DFT results

When a bismuth-for-molybdenum substitution in WMoS₄ (P3̄m1) (on 1 of 8 sublattice sites) is calculated with DFT-HSE06 (remark: doubtful), the net μ_spin per cell is 1 μB.

When a phosphorus-for-selenium substitution in Al₂TeSe (P6₃mc) (on 1 of 8 sublattice sites) is calculated with DFT (LDA) (remark: doubtful: the moment doesn't fit the electron count, so bands are partly filled on this k-mesh), the net μ_spin per cell is 0.555 μB and the largest local magnetic moment (spin contribution) is 0.046 μB.

We ran DFT-PBEsol on a neutral vanadium vacancy (site 2 of 2) in YInV₂O₈ (I4̄) (24-atom simulation cell) and found that its net μ_spin per cell is 4.999 μB and its largest local magnetic moment (spin contribution) is 0.785 μB.

We ran DFT-r2SCAN on a bismuth-for-titanium substitution in cubic perovskite strontium titanium oxide (on 1 of 8 sublattice sites) (remark: doubtful) and found that its net μ_spin per cell is 0.407 μB and its largest local magnetic moment (spin contribution) is 0.100 μB.

When an indium-for-tin substitution in vacancy-ordered double perovskite cesium hexachlorostannate(IV) (on 1 of 4 sublattice sites) is calculated with DFT (LDA) (remark: doubtful), the net μ_spin per cell is 0.500 μB and the largest local magnetic moment (spin contribution) is 0.044 μB.

When neutral interstitial hydrogen in Pb₂ClI₃ (P3m1) (36-atom simulation cell) is calculated with DFT (LDA) (remark: doubtful: the moment doesn't fit the electron count, so bands are partly filled on this k-mesh), the net μ_spin per cell is 0.534 μB and the largest local magnetic moment (spin contribution) is 0.067 μB.

We ran r²SCAN+D3(BJ) on a scandium-for-strontium substitution in strontium cerium oxide (SrCeO₃) (P3m1) (on 1 of 6 sublattice sites) (remark: doubtful: the moment doesn't fit the electron count, so bands are partly filled on this k-mesh) and found that its net μ_spin per cell is 0.830 μB and its largest local magnetic moment (spin contribution) is 0.293 μB.

We ran DFT-PBEsol on Sb substituting for Ti in Ti3Si3N8 (P-6) (1 in 6) (remark: doubtful) and found that its net μ_spin per cell is 0.077 μB and its largest local magnetic moment (spin contribution) is 0.017 μB.